OH-terminated α-cristobalite SiO₂(101) bearing 4.9 single Si–OH groups per square nanometer, surface O atom (bonded to Si, and to Si of the adsorbate; level with the adsorbate-free surface's top heavy atom) beside the adsorbed product of the step O-H* + SiH2I2 → O-SiH2I* + HI, coverage 0.61 per nm² by r2SCAN ΔSCF on r2SCAN+rVV10 geometries (remark: its lab check passed, but had no case like this; the product may have lower forms) → O 1s core-level binding energy (CLBE, from the surface's pre-adsorption vacuum level, aligned to one measured peak) 538.05 eV, O 1s BE shift from the substrate signal 0.08 eV, initial-state contribution to the O 1s core-level shift relative to the substrate peak 0.15 eV, final-state component of the O 1s CLS (referenced to the substrate line) -0.07 eV